DFT results

formula & functional & calculated bandgap energy [eV] \\
\hline
tetragonal potassium azide & B3LYP & 5.78 \\